First-principles data

hafnium niobium antimonide (Hf2NbSb) [P4/mmm], zirconium on the niobium site (ZrNb), sublattice concentration 1/8; BLYP (remark: doubtful: it includes the strain energy of another functional's geometry); ΔE_sub: -0.07 eV
ScSbSe2Te [P1], chlorine on the tellurium site (ClTe) (next to 2 Sb and 1 Sc), sublattice concentration 1/6; r2SCAN+D3(BJ)-ATM; ΔE_sub: -0.20 eV
Zr2Pt3Se10 [P-3m1], Sb substituting for Se (site 4 of 5), 1 in 30; PET-OMat-S (machine-learned potential) (remark: doubtful: it includes the strain energy of another functional's geometry); ΔE_sub: 2.31 eV
ordered Pb2SnSe2.5Te0.5 [P3m1], sodium on the lead site (NaPb) (site 1 of 4), sublattice concentration 1/12; PET-OMat-S (machine-learned potential); ΔE_sub: -0.90 eV
tistarite (Ti2O3), germanium on the titanium site (GeTi), sublattice concentration 1/16; DFT-r2SCAN (remark: doubtful); ΔE_sub: 5.48 eV
NiAs-type TiSe, tin on the titanium site (SnTi), sublattice concentration 1/18; DFT-r2SCAN; ΔE_sub: 3.89 eV
strontium iridium indium antimonide (Sr2Ir4InSb3) [C222], gallium on the antimony site (GaSb) (4-fold site), sublattice concentration 1/9; SOGGA11 (remark: doubtful: it includes the strain energy of another functional's geometry); ΔE_sub: 0.44 eV
lead selenide (PbSe2) [I4/mcm], nitrogen on the selenium site (NSe), sublattice concentration 1/16; SevenNet-0 (machine-learned potential); ΔE_sub: 2.09 eV
ordered Hf0.75Ti0.25O2 [Pm], phosphorus on the oxygen site (PO) (site 4 of 8), sublattice concentration 1/32; DFT-PBEsol (remark: doubtful: two programs disagree under PBEsol); ΔE_sub: 6.98 eV
intermetallic Mo3Co3Al2 [R32], silicon on the aluminum site (SiAl), sublattice concentration 1/8; N12 (remark: doubtful: it includes the strain energy of another functional's geometry); ΔE_sub: -0.32 eV
ordered HfSSe0.25Te0.75 [P3m1], lanthanum on the hafnium site (LaHf) (next to 3 S and 3 Se), sublattice concentration 1/12; r2SCAN+SOC (remark: doubtful: it includes the strain energy of another functional's geometry); ΔE_sub: -0.31 eV
WNbS2Te2, phosphorus on the sulfur site (PS) (next to 2 Nb and 1 W) in a sheet, sublattice concentration 1/12; r2SCAN+SOC (remark: doubtful: it includes the strain energy of another functional's geometry); ΔE_sub: 1.65 eV
strontium tantalum oxide (SrTa4O11) [P6_322], niobium on the tantalum site (NbTa) (site 2 of 2), sublattice concentration 1/8; MS0 (remark: doubtful: it includes the strain energy of another functional's geometry); ΔE_sub: 0.36 eV
scandium tungsten fluoride (ScWF6) [Fm-3m], tantalum on the tungsten site (TaW), sublattice concentration 1/4; DFT-r2SCAN (remark: doubtful: a missing or small moment may come from starting with too little spin, or none); ΔE_sub: -3.49 eV
magnesium yttrium nitride (MgY2N) [P6_3/mmc], nickel on the magnesium site (NiMg), sublattice concentration 1/8; DFT-r2SCAN; ΔE_sub: 1.06 eV
HfTiSe4 [P2/m], V substituting for Ti, 1 in 4; DFT-r2SCAN (remark: doubtful: it includes the strain energy of another functional's geometry); ΔE_sub: 1.67 eV